Computed values

With r2SCAN, we obtain for VRu₇ (Fm3̄m, cubic) a formation energy of 0.00 eV atom⁻¹.

With PBEsol+D3(BJ), we obtain for C₆H₄S₄ (P2₁/c, monoclinic) (external pressure of 3 GPa) a theoretical band gap E_g of 0.88 eV.

Calculations on Pb₄SnSe₃Te₂ (R3̄m, rhombohedral) with PBE0 yield an average volume per atom of 31.0 Å^3/atom.

Calculations on GaIn₃N₂Sb₂ (Pm, monoclinic) with r2SCAN yield an a-axis lattice constant of 5.810 Å, a lattice constant b of 3.265 Å, a lattice parameter c of 8.967 Å, a D_calc of 6.697 g/cm3, a mean nearest-neighbour distance of 2.269 Å and a β (conventional cell) of 91.59 deg.

Calculations on MgCdSi₂As₄ (Ama2, orthorhombic) with PBEsol yield a DOS near E_F (about ±0.4 eV) of 0.193 states/eV per atom and a relative energy vs. I4̄ ordering of 101.6 meV/atom.

Calculations on Ti3Te4 (P63/m) with HSEsol yield a theoretical band gap E_g of 0.00 eV.

With PBEsol, we obtain for IrNi₅ (Cmmm, orthorhombic) a net magnetic moment μ of 0.50 μB per atom.

Calculations on SrFeCr₂O₈ (P3̄m1, trigonal) (+1% uniaxial strain parallel to [112̄0]) with r2SCAN yield an average transverse strain of -0.383 %.